Calculated properties

La5AgS8 (I-4), neutral S vacancy (site 1 of 2), 28-atom cell
functional: RS-DDH
theoretical largest eigenvalue gap in the neighborhood of the Fermi level: 1.471 eV
theoretical HOMO-LUMO gap: 1.471 eV

Cr3Si-type Nb$_{3}$Pt, rhodium-for-platinum substitution (Rh$_{Pt}$), 1 out of 8
functional: HSE06
substitution energy E$_{sub}$: 0.42 eV

Lu$_{3}$NiGa$_{2}$In$_{2}$Ge (No. 38)
functional: BEEF-vdW
remark: doubtful: it includes the strain energy of another functional's geometry
formation energy from the elements: -0.46 eV per atom

MoSn4S10 (C2/m)
functional: rVV10
remark: without LO-TO splitting
highest phonon wavenumber at q = 0 (without LO–TO splitting): 302 cm⁻¹

L12 Ag$_{3}$In, mercury-for-indium substitution (Hg$_{In}$), 1 out of 8
functional: LDA
remark: doubtful: it includes the strain energy of another functional's geometry
substitution energy E$_{sub}$: 0.15 eV

CaInF6 (Fm-3m), (001) surface, 17.2 Å film
functional: r2SCAN+D3(BJ)
density of states N(E) averaged over approximately E$_{F}$ ± 0.2 eV: 2.000 states/eV per atom

HfTi4N5 (I4/mmm), (110) surface, 6.4 Å film
functional: r2SCAN
WF: 2.58 eV

Mg$_{2}$LaSnGe, (100) slab, ~9 Å thick
functional: PBEsol
theoretical E$_{gap}$: 0.00 eV

Sc$_{4}$Pt$_{2}$Ag (No. 166), (10$\bar{1}$1) face, 7.9-Å-thick slab
functional: BEEF-vdW
theoretical E$_{gap}$: 0.00 eV

Ga3AlP2Sb2 (P3m1), (11-20) surface, 10.2 Å film
functional: r2SCAN
surface energy per unit area: 0.45 J m-2

V5Au (Cmmm), Pd substituting for Au, 1 in 4
functional: PBEsol
substitution energy E$_{sub}$: -0.34 eV

Ca$_{2}$CuZn$_{4}$Si$_{3}$ (No. 21), antimony-for-silicon substitution (Sb$_{Si}$) (4-fold site), 1 out of 9
functional: PET-OMat-S (machine-learned potential)
substitution energy E$_{sub}$: -0.13 eV